HSE gives Ga2Al5P4As3 [R3m] a conduction-band effective mass of 0.34 m0.
BLYP predicts that 2H-YCuO2 [P63/mmc] (-1% biaxial strain in the (0001) plane) has a computed smallest direct gap of 2.716 eV.
r²SCAN gives WGe5C6 [C222] a lowest ω_opt(Γ) (< 0 if imaginary) of 141.8 cm⁻¹.
DFT-LDA gives MnIrCu2 [I4/mmm] (remark: doubtful: it includes the strain energy of another functional's geometry) a formation enthalpy of 0.18 eV per atom.
r²SCAN predicts that MgZn5S2Se4 [Cm] (-1.5% uniaxial strain along [001], other dimensions held) has a computed band gap of 2.26 eV.
PET-OMat-S (machine-learned potential) predicts that Sr2Hg2PAs [P-6m2] has a formation enthalpy of -0.56 eV per atom.
AFQMC predicts that C3Si5 [I-42m] has an E_coh per atom of 5.718 eV per atom.
GGA-PBEsol gives ordered Na0.5Li0.5AlTe2 [I-4] (remark: without LO-TO splitting) a highest-frequency Γ mode without LO–TO splitting of 324 cm⁻¹.
r²SCAN gives Au2CuSn [R3m] a formation enthalpy of 0.00 eV per atom.
r²SCAN predicts that BaScP [P4/nmm] has a near-Fermi-level density of states (DOS, window half-width ≈ 0.4 eV) of 0.865 states/eV per atom and a largest normal-mode wavenumber at the simulation cell's Brillouin-zone center of 316.8 cm⁻¹.
rVV10 predicts that SnGeSeTe [P21/m] has a bulk elastic modulus of 26 GPa.
r²SCAN predicts that Na2HOCl [P21/m] has a d_avg (Na site to first-shell neighbours) of 2.461 angstrom.